Computed values

CdₓSr₁₋ₓCN₂ (x = 0.733) (R3̄m), statistically disordered mixed crystal; r²SCAN; mean nearest neighbour distances (Cd–N) 2.39 Å; mean nearest neighbour distances (Sr–N) 2.58 Å
HoB₂ (P6/mmm), (101̄1) face, B termination above Ho; r²SCAN; tensile surface stress averaged over directions 2.6 N/m
CoNi₃Si₈ (Pm3̄m), neutral V_Co, Co-rich growth conditions; r²SCAN; formation energy 3.51 eV
CaAsO3 (P-1), (10-1) surface, ending in As over O; r²SCAN; surface energy 0.43 J/m²
Cs₂O₂ (Immm), V_Cs; HSE06 (remark: further charges may be stable); transition level above valence band (0/-1) 0.66 eV; transition level below conduction band (0/-1) 2.56 eV
3C-SiC (F-43m), vacancy of C next to interstitial H; HSE06 (remark: the atom fills the vacancy); net spin moment (charge +3) 0 μB
β-Ga₂O₃ (C2/m), interstitial Fe (Feᵢ) diffusion, +3 charge state, unpaired electrons: 5; r²SCAN; migration barrier (along [0 1 0]) 0.69 eV; upper bound on the migration barrier (within the (1 0 0) plane) 1.06 eV; upper bound on the migration barrier (in all three dimensions) 1.08 eV
K2NiF4-type Ba₂ZrO₄, V_Ba, in the growth regime where the defect forms most readily; r2SCAN with HSE06 band edges (remark: further charges may be stable); formation energy with Fermi level in mid gap 1.02 eV
m-HfO₂, W_Hf–Oᵢ complex; HSE06 (remark: W_Hf–O_i(-2) is lower with its parts further apart; the host may rearrange around W_Hf–O_i(-3)); transition level above valence band (-2/-3) 4.68 eV; transition level below conduction band (-2/-3) 1.01 eV
BaAlNbO5 (C2/c), Al vacancy, in the growth that favours it most; r2SCAN with HSE06 band edges; formation energy with Fermi level in mid gap 1.98 eV
Ca₅Sb₂As₂ (Cmce), (110) face, a half layer of Ca termination above Ca and Sb; r2SCAN+rVV10; tensile surface stress averaged over directions 1.0 N/m
Dy₂CoGa₈ (P4/mmm), (100) face, Dy₂CoGa₃ termination above 5 Ga and, on the other side, 5 Ga termination above Dy₂CoGa₃; r²SCAN; mean surface energy 1.11 J/m²; mean tensile surface stress averaged over directions 2.0 N/m